Calculated properties

Formula  Symmetry  Method  Remark  Formation enthalpy [eV per atom]  experiment
ZnO  P42/mnm  SCAN  doubtful: it includes the strain energy of another functional's geometry  -1.6  ZnO (zincite, P63mc): formation enthalpy -348 kJ/mol (298 K)
Ag$_2$TaNbO$_6$  R3  DFT-LDA  doubtful: it includes the strain energy of another functional's geometry  -2.2  -
CrNiP  Pnma  GGA-PBE  -  -0.5  -
WSSe  R3m  DFT-LDA  doubtful: it includes the strain energy of another functional's geometry  -0.8  -
beta-Sn3N4  P63/m  SevenNet-0 (machine-learned potential)  -  0.2  -
TaNbCN  P3m1  GGA-PBE  -  -0.4  -
HfRu3AlN3  P-6m2  r²SCAN  doubtful  -0.3  -
ZrW$_2$MoN$_4$  P3m1  WC  doubtful: it includes the strain energy of another functional's geometry  -0.7  -
K$_2$Au$_2$I$_3$Br$_3$  Fmm2  SevenNet-0 (machine-learned potential)  -  -0.9  -
SiHfCN  P4/mmm  RPBE  -  -0.2  -
Ta$_2$Se$_5$  Cmmm  GGA-PBE  -  -0.4  -
Sn$_2$N$_2$S  P6$_3$/mmc  PET-OMAD-S (machine-learned potential)  -  0.1  -
AgZrS2  R3m  r²SCAN  doubtful: it includes the strain energy of another functional's geometry  -1.1  -
Zr$_2$CN  P4mm  DFT-LDA  doubtful: it includes the strain energy of another functional's geometry  -1.7  -
B-type Sc$_2$O$_3$  -  r²SCAN  doubtful: it includes the strain energy of another functional's geometry  -3.8  Sc2O3 (C-type (bcc), Ia-3): formation enthalpy -1909 kJ/mol (298.15 K)
NbTiN$_2$  P4/mmm  rev-vdW-DF2  -  -1.6  -
GaAlPSb  Pmm2  SCAN  doubtful: it includes the strain energy of another functional's geometry  -0.3  -
Ca$_3$Pt$_3$CdPb  R$\bar{3}$m  GGA-PBE  -  -0.3  -
Na$_2$CoHfO$_4$  C2/m  GGA-PBE  -  -2.1  -
Na2Ga2Se3Te  P3m1  DFT-LDA  -  -0.2  -
Cu$_3$NbSe$_2$S$_2$  Cmm2  r²SCAN  -  -0.7  -
Ru$_6$GeAs  R$\bar{3}$m  LAK  doubtful: it includes the strain energy of another functional's geometry  0.2  -
FePd$_2$Pt  Pmmm  GGA-PBEsol  -  -0.1  -
Cs$_2$Tl$_3$VO$_4$  Ibam  PBE+U  -  -1.4  -
In3Al2Sb5  Imm2  GGA-PBEsol  -  -0.1  -
Sr3ZrRhO7  I4mm  SevenNet-0 (machine-learned potential)  -  -2.5  -
Na$_2$CaZnF$_6$  P4/mmm  GGA-PBEsol  -  -2.8  -
Sn5C4Ge  R3m  DFT-LDA  -  1.1  -
Th2Zn17-type Nd$_2$Fe$_{15}$Si$_2$  -  GGA-PBE  -  0.0  -
Li$_6$S$_2$HI  C2  GGA-PBEsol  -  -1.0  -
CsGeClI2  P4/mmm  PET-MAD-S 1.6 (machine-learned potential)  -  -1.2  -
Gd$_2$Ga$_2$Ge$_5$  C2/m  PBE+U  -  -0.4  -